Calculated properties

At the MS0 level, Y2RhAgAl4 (Amm2, no. 38) shows an enthalpy of formation of -0.71 eV per atom.

At the DFT (LDA) level, ZrSnTe4 (P2/m, no. 10) shows an enthalpy of formation of -0.45 eV per atom.

At the DFT (LDA) level, LiYS2 (I41/amd, no. 141) shows an enthalpy of formation of -2.02 eV per atom.

According to DFT-r2SCAN, CoIrSb2Te2 (P21) has an enthalpy of formation of -0.30 eV per atom.

At the DFT (LDA) level, CsKAg2ZrS4 (P2, no. 3) (remark: doubtful: it includes the strain energy of another functional's geometry) shows an enthalpy of formation of -1.10 eV per atom.

At the r2SCAN+D3(BJ)-ATM level, NaInH4 (Cmcm) shows an enthalpy of formation of -0.04 eV per atom.

According to r2SCAN-L, ScMn5 (F-43m, no. 216) (remark: not the ground state; doubtful) has an enthalpy of formation of 0.23 eV per atom.

At the vdW-DF-cx level, NaCuInGaTe4 (I-4, no. 82) shows an enthalpy of formation of -0.32 eV per atom.